ωB97X-D3(BJ) run on oxidative addition reaction Rh(Me-amd)(CO)(g) + PH₃(g) → RhH(Me-amd)(PH₂)(CO)(g), Me-amd: N,N'-dimethylacetamidinate finished: Hirshfeld charge on the Rh in the first reactant = 0.21 e, P-H distance (reacting bond in the second reactant) = 1.42 Å, P-H Mayer bond order (reacting bond in the second reactant) = 0.98, Hirshfeld charge on the P in the second reactant = 0.02 e
r²SCAN+rVV10 run on isolated Pt adatom on single-layer WS₂ (remark: this method missed its lab check on metal adatoms) finished: adsorption energy from the free atom (negative if bound) = -2.787 eV